First-principles data

## FeMoNbRu3SnZn (P4/nmm, tetragonal), (101) surface
GGA-PBEsol results
surface energy: 2.51 J m-2

## N3TiV2 (Immm, orthorhombic), (001) surface
r²SCAN results
surface energy: 1.37 J m-2

## LiInI4 (P21/c), (10-2) surface
r²SCAN+rVV10 results
surface energy: 0.14 J m-2

## Li2NbO6Ru (P2/c, monoclinic), (110) surface
r²SCAN results
surface energy: 0.80 J m-2

## As2Ba3Mn2Te2 (I4/mmm, tetragonal), (001) surface
r²SCAN+rVV10 results
surface energy: 0.73 J m-2

## luzonite AlAs4Ga3 (P-43m, cubic), (110) surface
r²SCAN results
surface energy: 0.75 J m-2

## MnCo2B2 (Cmmm), (131) surface
r²SCAN results
surface energy: 1.91 J m-2

## AsGaInSb (P3m1, trigonal), (10-10) surface
r²SCAN+rVV10 results
surface energy: 0.43 J m-2

## NbO4W (P2_1, monoclinic), (011) surface
r²SCAN results
remark: may be polar
surface energy: 1.52 J m-2

## S4SnTl4 (C2/m, monoclinic), (001) surface
r²SCAN+rVV10 results
surface energy: 0.23 J m-2

## Pd2V (C2/c, monoclinic), (001) surface
r²SCAN results
surface energy: 1.63 J m-2

## IrB (P-6m2), (11-21) surface
r²SCAN results
surface energy: 1.93 J m-2

## BeMn2 (I4/mcm, tetragonal), (321) surface
r²SCAN results
surface energy: 2.33 J m-2

## Co2InTh2 (P4/mbm, tetragonal), (210) surface, non-spin-polarized
r²SCAN results
remark: perhaps lowered by a distortion
surface energy: 1.30 J m-2

## LiMgPdSn-type CoFeRuSi, (111) surface
r²SCAN+rVV10 results
surface energy: 2.92 J m-2

## BeCo2 (I4/mcm, tetragonal), (211) surface
r²SCAN results
surface energy: 2.50 J m-2